We ran r²SCAN+rVV10 on the band of the bend of OH bonded to Zn (one mode per cell) at the reacting site before the step Zn-O-H* + HfCl4 → Zn-O-HfCl3* + HCl (earlier: ZnMe2 binds at O-H and loses Me as CH4, then H2O replaces the grafted group's Me with OH, releasing CH4) on (101) surface of α-cristobalite SiO2 with 4.9 Q³ silanols/nm² (supercell cross-section 1.6 nm²) (remark: such values missed their lab check in r2SCAN+rVV10) and found that its harmonic wavenumber is 791 cm^-1 and its ν̃_harm with H replaced by ²H is 593 cm^-1.